DFT results

phonons alone in r2SCAN, at 300 K gives CaCdPt (space group P-62m) an electron mean free path λ at 300 K (r2SCAN) of 17.9 nm.